We ran r2SCAN+rVV10 on rev-vdW-DF2 geometries on an ordered monolayer of the phosphonic acid C4H11O3P (R-PO(OH)2 → RPO3* + H2, R = butyl) on pristine Pt(111) (5 molecules/nm², 1 per cell) (remark: not checked against measurements) and found that its average reaction energy per adsorbate (uncoated surface and gas as reference, negative = favourable) is -0.30 eV and its work function of the bare surface is 5.84 eV.
We ran HSE06 on (V_N + H) near the interface of polar-oriented GaN with overlying Si3N4 (GaN(000-1)/a-Si3N4, N face, interface 2, distance 1.4 Å into a-Si3N4) (remark: one site in one model; the passivant doesn't stay bonded at the defect; not checked against measurements) and found that its binding energy of H relative to a free H atom (positive if bound), charge state +1 before and after binding is 1.36 eV.